Simulation summary

Task: estimate the DFT (PBEsol) result for RbLi2Bi in Fm-3m.
Answer: enthalpy of formation -0.40 eV atom⁻¹

Q: What does DFT (PBEsol) give for SnHfO3 in R3m?
A: The transverse elastic wave velocity in the polycrystal is 2.589 km/s and the Debye temperature (elastic) is 356.2 K.